Calculated properties

the reaction O2* → 2 O* on Ru(0001) precovered with 9.8 CO per nm² (1.02 nm² cell) was studied in RPBE//rev-vdW-DF2 (remark: any barrier to entering the layer is left out), where its apparent activation energy relative to the gas-phase reactant equals -0.60 eV.